Computed values

PBE predicts that Cd₂Mg₂Se₃Te (space group R3m) (on the lattice of Mg2Zn2TeSe3) has a calculated band gap Eg of 1.16 eV.
PBE+U predicts that Cu₃O₁₆V₈Zn (space group C2) has a cell volume per atom of 11.1 Å³ per atom.
HSE06@PBE predicts that SeTe₅Zn₆ (space group P3m1) (+2% uniaxial strain along [1-100], other dimensions held) has a calculated smallest direct gap of 1.463 eV.
PBE gives hcp elemental magnesium a ρλ along the c-axis of 8.831 10⁻¹⁶ Ω m².
PBEsol+U gives FeIP (space group Pmn2₁) (+2% uniaxial strain along [010]) a strain-induced change in total energy of 2.548 meV/atom and a σ_uniaxial (tensile > 0) of 2.333 GPa.
PBE predicts that ordered Zr₀.₅Hf₀.₅Ge (space group Pmmn) (on the lattice of ZrTiGe2) has an electronic density of states near the Fermi level (within about 0.4 eV) of 0.397 states/eV per atom.
PBE gives a sheet of YInS2Cl2 a mean nearest-neighbour distance of 2.526 Å, a thickness t measured between outermost atomic centres of 3.298 Å, a lattice parameter a of 7.456 Å, a unit-cell edge length b of 7.610 Å and an average distance from the S site to its 3 nearest neighbors of 2.613 Å.
r2SCAN gives Ni3PtSi4 (space group Pm) (-1.2% uniaxial strain along [001]) an electronic density of states near the Fermi level (within about 0.2 eV) of 0.257 states/eV per atom, a strain-induced change in total energy of 0.979 meV/atom and a σ_uniaxial (tensile > 0) of -2.103 GPa.